{"formula": "(Al_Hf, V_O) defect pair at the 180° domain wall parallel to (010) in the polar orthorhombic Pca2₁ phase of HfO₂", "case": "for a complex in the +1 charge state at (0, 0, 0) and (0.25, -0.25, 0.25) of the nonpolar parent cell, one per 53 Å² of wall, 3-fold oxygen site, tetragonal distortion unreversed, polar layers in registry", "xc": "r2SCAN+rVV10", "remark": "not checked against measurements; the defect partly reverses its neighbours; uncorrected for its images' field, which can attract the wall", "absolute energy difference between the two domains [eV]": 0.695}
{"formula": "wurtzite AlN with Y replacing Al at the 180° domain wall on (101̄0)", "case": "IDB* (zigzag) domain wall, total defect charge q = 0, one per 185 Å² of wall area", "xc": "LDA on r2SCAN+rVV10 geometries", "remark": "not checked against measurements", "E_b to the domain wall (positive if attractive) [eV]": 0.105, "absolute energy difference between the two domains [eV]": 0.000}
{"formula": "HBr on fluorinated TiO₂(101) (anatase) carrying 5.2 terminal F and 5.2 bridging F per square nanometre", "case": "molecular adsorption, coverage 0.86 nm⁻²", "xc": "r2SCAN+rVV10", "remark": "not checked against measurements", "adsorbate binding energy E_b (more negative = stronger binding) [eV]": -0.21}
{"formula": "otherwise H-covered Si(001)-2×1", "case": "gain peak (mostly the Si-H stretch of SiH2 bonded to C and Ge) in the infrared difference spectrum (after less before, reacting groups only, field normal to the surface, 20 cm-1 line width) of the step SiH3CH3(g) → SiH2CH3* + H* (at the two atoms of one dimer (bare Ge and bare Ge)), 2.4 nm² cell", "xc": "r2SCAN+rVV10", "remark": "the product may have lower forms", "harmonic vibrational frequency [cm⁻¹]": 2196}
{"formula": "amorphous InGaZnO4", "case": "Ga atom (bonded to 5 O; 2.61 Å from the defect) at an O vacancy holding two H (charge +2; as one H on metal and a hydroxyl; the missing O was bonded to 2 In, 1 Ga and 1 Zn; nearest metals Ga at 2.0 Å, In at 2.2 Å, Zn at 2.5 Å, In at 2.5 Å and Zn at 3.2 Å)", "xc": "HSE06 on r2SCAN geometries", "remark": "such values missed their lab check; a learned potential made the glass", "⁷¹Ga QCC (C_Q) [MHz]": 16.4}
{"formula": "bare Rh(111) surface", "case": "N atom (bonded to 2 C and Zr) of intact adsorbed Zr(NMe2)4, surface coverage 1.01 nm⁻²", "xc": "PBEsol ΔSCF on r2SCAN+rVV10 geometries", "remark": "its lab check passed, but had no case like this; the hole is probably overscreened in this small cell; a charge-transfer final state, so the main line may lie higher", "binding energy E_b of the nitrogen 1s level with respect to the Fermi energy after calibration to one experimental line [eV]": 397.94}
{"formula": "metal-ferroelectric-metal stack of (001)-oriented P4mm PbTiO₃ and Pt(001) electrodes at zero bias", "case": "17 cation planes thick, ending in PbO, fcc Pt strained to fit the film, abrupt single-domain model, with Sr in place of all the outermost cations at its top interface, at the bottom electrode", "xc": "r2SCAN+rVV10", "remark": "this method missed its lab check; carriers spilled into the film in r2SCAN+rVV10, so barriers and fields reflect a pinned band edge, not the interface; includes any change in the interface's bonding", "electron barrier with polarization pointing away from the electrode minus that with it pointing toward the electrode [eV]": 0.25, "electron barrier for polarization away from the electrode minus that for polarization toward it, with the difference scaled to a thick film [eV]": 0.32, "effective screening length of the metal–ferroelectric interface [Å]": 0.015}
{"formula": "amorphous In-Zn oxide (In:Zn = 1:3)", "case": "O atom (bonded to 1 In and 3 Zn; to 4 Zn without the defect; 3.60 Å from the defect) at an O vacancy (charge +2; the missing O was bonded to 1 In and 3 Zn; nearest metals In at 2.1 Å, Zn at 2.3 Å, Zn at 2.7 Å, Zn at 3.1 Å and Zn at 3.2 Å)", "xc": "DFT-r2SCAN", "remark": "such values missed their lab check; a learned potential made the glass", "¹⁷O quadrupole coupling C_Q (eQV_zz/h) [MHz]": 3.80, "asymmetry η_Q of the quadrupole coupling tensor": 0.30}